ordered Mg0.2Zn0.8O in Immm, substitutional nickel on the zinc site (Ni_Zn) (site 2 of 2), on 1 of 20 sublattice sites | DFT-PBEsol | total magnetization of the cell: 2 μ_B | maximum atom-resolved spin moment: 1.542 μ_B
Ba6Ni5O15 in R32, substitutional yttrium on the barium site (Y_Ba) (8-fold site), on 1 of 6 sublattice sites | DFT-PBEsol | total magnetization of the cell: 5 μ_B | maximum atom-resolved spin moment: 1.699 μ_B